Hf1 Mo8 Nb2 (space group C2/m, monoclinic), (001) face, t<sub>film</sub> = 6.9 Å; PBEsol; surface energy: 3.34 J/m2
Cu1 Rb2 Se4 Ta1 (space group Fddd, orthorhombic), (010) face, t<sub>film</sub> = 17.3 Å; PBEsol; surface energy: 0.24 J/m2
Al1 Cu3 (space group P3m1, trigonal), (11-20) face, t<sub>film</sub> = 5.3 Å; EAM (force field); surface energy: 1.42 J/m2
Ag2Cu3 (space group P4/mmm), (101) surface, 8.3 Å film; HSE06 (remark: doubtful: it includes the strain energy of another functional's geometry); surface energy: 1.19 J/m2
Au2 Ga1 Mn1 (space group Fm-3m, cubic), (110) face, t<sub>film</sub> = 6.7 Å; optPBE-vdW (remark: doubtful: it includes the strain energy of another functional's geometry); surface energy: 0.76 J/m2
CdSn3Se4 (space group P4/mmm), (110) surface, 11.8 Å film; BLYP (remark: doubtful: it includes the strain energy of another functional's geometry); surface energy: 0.09 J/m2
Cu5 Ni1 Ru2 (space group P3m1, trigonal), (11-20) face, t<sub>film</sub> = 5.1 Å; HSE06 (remark: doubtful: it includes the strain energy of another functional's geometry); surface energy: 1.99 J/m2
Co1 Hf1 Rh1 Sc1 (space group F-43m, cubic), (110) face, t<sub>film</sub> = 11.2 Å; HISS (remark: doubtful: it includes the strain energy of another functional's geometry); surface energy: 2.01 J/m2
Rb2Na3Br5 (space group C2/m), (010) surface, 8.9 Å film; PBEsol; surface energy: 0.23 J/m2
full-Heusler NbNi<sub>2</sub>Sn, (110) face, t<sub>film</sub> = 6.5 Å; r2SCAN; surface energy: 1.57 J/m2
Co1 Ni2 Pd1 (space group I-4m2, tetragonal), (100) face, t<sub>film</sub> = 8.9 Å; PET-OMat-S (machine-learned potential); surface energy: 2.11 J/m2
F1 Se1 Y1 (space group P4/nmm, tetragonal), (101) face, t<sub>film</sub> = 10.1 Å; HSE06; surface energy: 0.75 J/m2